With HSE06, we obtain for interstitial H near the interface of HfO2 on Ge(001) (0.2 Å into the Ge from interface 1, the upper (001) face of Ge against HfO2, bonded to 1 O at charge +1, bonded to 1 O at charge -1) (remark: one site in one model; includes a wider rearrangement of the stack; its rebonding leaves an atom further out short of a bond; the H stays a proton, with its electrons on the stack's own atoms; this method missed its lab check) an effective correlation energy U (charge 0) of -4.05 eV.

Calculations on a Ga vacancy near the HfO2/GaN(0001) interface (interface 2: N-polar GaN(000-1) against HfO2, site 4.2 Å into GaN with 4 N neighbours) with TASK (remark: one site in one model; the defect moves or rebonds away from this site; includes a wider rearrangement of the stack; the same calculation in HSE06 missed its lab check) yield an effective correlation energy U (charge +2) of -0.96 eV.

With r2SCAN, we obtain for V_O near the nitrided SiO2/polar-face 4H-SiC interface (in a-SiO2 at a distance of 5.4 Å from interface 2, where the 4H-SiC (000-1) C face meets nitrided SiO2, at a position bonded to 2 Si) (remark: one site in one model; the carrier is trapped on other atoms nearby; its rebonding leaves an atom further out short of a bond; not converged with the cell's size; the same calculation in HSE06 missed its lab check) an effective correlation energy U (charge +1) of 1.23 eV.

With TASK, we obtain for a regular Si atom (as a self-trapping site) near the interface of amorphous HfO2 on amorphous SiO2 (within a-SiO2, 2.9 Å beyond interface 1, first shell of 4 O) (remark: one site in one model; a nearby site is lower; not converged with the cell's size; the same calculation in HSE06 missed its lab check) an effective correlation energy U (charge -1) of -0.18 eV.

Calculations on a Ge vacancy near the interface of pseudomorphic Si0.5Ge0.5 on Si(001) (7.7 Å into the Si0.5Ge0.5 from interface 1, at a site bonded to 3 Ge + 1 Si) with HISS (remark: one site in one model; a nearby site is lower; a lower state of another sort isn't counted; the defect moves or rebonds away from this site; the same calculation in HSE06 missed its lab check) yield an effective correlation energy U (charge -1) of 0.26 eV.

Calculations on interstitial hydrogen near the interfaces of a Hf0.5Zr0.5O2/SiO2 bilayer dielectric on Si(001) (amorphous SiO2 side, 1.3 Å from Si/SiO2 interface 1 at the upper Si(001) face, +1 charge state bonded to 1 Si, -1 state to 1 Si) with r2SCAN (remark: one site in one model; its rebonding leaves an atom further out short of a bond; not converged with the cell's size; its depth differs with its charge; the same calculation in HSE06 missed its lab check) yield an effective correlation energy U (charge 0) of 0.19 eV.

Calculations on interstitial C near the interface of Al2O3 on 4H-SiC(0001) (0.7 Å into the amorphous Al2O3 from interface 1, the Si face, (0001), of 4H-SiC against Al2O3, bonded to 1 C + 3 Si at charge +2, bonded to 4 Si at charge -2) with HISS (remark: one site in one model; includes a wider rearrangement of the stack; the defect moves or rebonds away from this site; its depth differs with its charge; the same calculation in HSE06 missed its lab check) yield an effective correlation energy U (charge +1) of -1.79 eV.

With r2SCAN, we obtain for a Ge vacancy near the interface of GeO2 on Ge(001) (0.1 Å into the amorphous GeO2 from interface 2, at a site bonded to 1 Ge + 3 O) (remark: one site in one model; includes a wider rearrangement of the stack; the carrier is trapped on other atoms nearby; not converged with the cell's size; the same calculation in HSE06 missed its lab check) an effective correlation energy U (charge +1) of -0.47 eV.

With r2SCAN, we obtain for interstitial H near the interface of amorphous Al2O3 on ZnO(11-20) (d = 5.5 Å from interface 1 into ZnO, 1 O bond(s) for q = +1, 3 Zn bond(s) for q = -1) (remark: one site in one model; the same calculation in HSE06 missed its lab check) an effective correlation energy U (charge 0) of -1.83 eV.

Calculations on interstitial H near the interface of amorphous Al2O3 on amorphous Si3N4 (2.3 Å into the amorphous Si3N4 from interface 2, bonded to 1 N at charge +1, bonded to 1 Al + 1 Si at charge -1) with HSE06 (remark: one site in one model; the H stays a proton, with its electrons on the stack's own atoms; its depth differs with its charge; this method missed its lab check) yield an effective correlation energy U (charge 0) of -3.53 eV.

With HISS, we obtain for V_N near the Al2O3/Al0.25Ga0.75N(0001) interface (depth 1.5 Å in Al0.25Ga0.75N from interface 1 (Ga-polar (0001) Al0.25Ga0.75N/Al2O3), site with 1 Al and 3 Ga neighbours) (remark: one site in one model; the defect moves or rebonds away from this site; a lower state of another sort isn't counted; not converged with the cell's size; the same calculation in HSE06 missed its lab check) an effective correlation energy U (charge +2) of -0.07 eV.

With TASK, we obtain for an O vacancy in the near-interface region of SiO2 on polar-face Al0.25Ga0.75N (5.6 Å into amorphous SiO2 from interface 1 (metal-polar Al0.25Ga0.75N(0001)/SiO2), site bonded to 2 Si) (remark: one site in one model; not converged with the cell's size; the same calculation in HSE06 missed its lab check) an effective correlation energy U (charge +1) of 0.47 eV.